Simulation summary

Crystal	Space group	Method	Result
rhombohedral Ni$_{3}$Pt$_{2}$	R-3m	r²SCAN	formation enthalpy -0.05 eV atom⁻¹
orthorhombic Ti$_{2}$Zn$_{3}$Ga$_{3}$	Pmmm	r²SCAN	interband contribution to ε$_{2}$ at 0.5 eV 16; interband contribution to ε$_{2}$ at 0.75 eV 12; interband contribution to ε$_{2}$ at 1 eV 13; interband contribution to ε$_{2}$ at 1.25 eV 14; interband contribution to ε$_{2}$ at 1.5 eV 18; interband contribution to ε$_{2}$ at 2 eV 20
triclinic C$_{12}$H$_{5}$N$_{5}$O$_{2}$S$_{6}$	P-1	HSE06	theoretical energy band gap 0.82 eV
orthorhombic WIr$_{2}$Al$_{8}$	Immm	r²SCAN	C$_{11}$ 320 GPa; C$_{12}$ 84.3 GPa; C$_{13}$ 126 GPa; C$_{22}$ 261 GPa; C$_{23}$ 104 GPa; C$_{33}$ 273 GPa
trigonal CsNiRhF$_{6}$	P312	HSE06	maximum magnitude of the atomic-sphere moment μ(Ni) 1.76 μ_B
monoclinic SrGeS$_{2}$	Pm	r²SCAN	K/μ 1.64; longitudinal sound velocity 4.67 km s⁻¹; v$_{t}$ 2.71 km s⁻¹; average elastic wave velocity v$_{m}$ 3.01 km s⁻¹; Debye temperature 313 K; minimal lattice thermal conductivity (k$_{min}$) 0.68 W/m-K
La2Cu2AsO2S	P4mm	r²SCAN	C$_{11}$ 164 GPa; C$_{12}$ 55.2 GPa; C$_{13}$ 57.6 GPa; C$_{33}$ 106 GPa; C$_{44}$ 42.0 GPa; C$_{66}$ 51.8 GPa
orthorhombic PdAg$_{2}$Zn$_{3}$	Cmmm	r²SCAN	real part of the dielectric function at 633 nm -16; imaginary part of the dielectric function at 633 nm 2.0
hexagonal LiCe$_{4}$OS$_{6}$	P6$_{3}$mc	HSE06	maximum magnitude of the atomic-sphere moment μ(Ce) 0.90 μ_B
monoclinic Fr$_{2}$Mg$_{3}$F$_{8}$	C2/m	r²SCAN	electron effective mass 0.48 mₑ
monoclinic Rb$_{2}$PaPu$_{2}$S$_{6}$	C2/m	r2SCAN+rVV10	Rb-site V$_{zz}$ -4.84 ×10²¹ V/m²; (V$_{xx}$ − V$_{yy}$)/V$_{zz}$ at the Rb site 0.10; absolute value of the nuclear quadrupole coupling constant of rubidium 15.6 MHz; highest-frequency Rb NQR line 7.83 MHz
tetragonal K$_{3}$MnCl$_{7}$	P4/mbm	r2SCAN+U+rVV10	formation enthalpy -1.69 eV atom⁻¹
monoclinic Hf$_{6}$P$_{2}$S	C2/m	r²SCAN	avg. Im ε$_{inter}$ for λ from 800 to 2500 nm 34
tetragonal TiNbV	P4/nmm	r²SCAN	ω$_{p}$ 4.18 eV; RMS Fermi velocity 3.27 ×10⁵ m/s; ρλ 10.0 ×10⁻¹⁶ Ω m²; smallest principal plasma frequency 2.17 eV; maximum plasma frequency 4.89 eV; ρλ product along the best axis 7.44 ×10⁻¹⁶ Ω m²
orthorhombic Sc$_{3}$CoGe$_{2}$	Pnma	r²SCAN	formation enthalpy -0.74 eV atom⁻¹
cubic Cs$_{6}$O(AsO$_{4}$)Br	F-43m	r2SCAN + SOC	SOC-induced valence-band spin splitting 0.00 meV; spin splitting of the conduction band 0.00 meV
orthorhombic BaAuBi$_{3}$	Pmn2$_{1}$	r2SCAN+rVV10	Ba-site V$_{zz}$ 6.26 ×10²¹ V/m²; (V$_{xx}$ − V$_{yy}$)/V$_{zz}$ at the Ba site 0.36; absolute value of the nuclear quadrupole coupling constant of barium 35.7 MHz; highest-frequency Ba NQR line 18.2 MHz
triclinic BaSbF$_{7}$	P-1	r²SCAN	m$_{e}$* at 14° from b 0.82 mₑ; conduction-band effective mass at 23° from [1−1−1] 0.93 mₑ; conduction-band effective mass at 22° from [101] 1.1 mₑ
triclinic K$_{2}$MgCr$_{2}$O$_{8}$·2H$_{2}$O	P-1	r²SCAN	incompressibility 42 GPa
triclinic C$_{27}$H$_{28}$AsI$_{2}$PPd	P1	r2SCAN+rVV10	effective electron mass at 12° to the c direction 5.6 mₑ; conduction-band effective mass at 14° from [111] 12 mₑ; conduction-band effective mass at 15° from [1−10] 48 mₑ
SrInPuCl6	P-31c	r2SCAN+rVV10	theoretical energy band gap 1.11 eV
tetragonal ZrGeSb	P4/nmm	r²SCAN	bare Drude plasma energy 4.45 eV; lowest of the three principal unscreened plasma energies 2.38 eV; ħω of the lowest plasmon 17.44 eV; α$_{s}$ (opaque sample) 49 %; T$_{vis}$ of a 10 nm film 20 %; spectral width of the hyperbolic regime 0.00 eV
Ba2Ag8Se7	Pmn21	r²SCAN	Ag 4d electron count per atom (filled states) 9.8; silver 4d band centre (filled states only, valence band top at zero) -3.87 eV; Ba 5p electron count per atom (filled states) 6.0; barium 5p band centre (filled states only, valence band top at zero) -13.07 eV; Se 4p electron count per atom (filled states) 4.9; selenium 4p band centre (filled states only, valence band top at zero) -2.73 eV
Sr14Nb6O29	P1	r²SCAN	mean net atomic charge of Sr from Bader analysis 1.61 e; mean net atomic charge of Nb from Bader analysis 2.75 e; mean net atomic charge of O from Bader analysis -1.35 e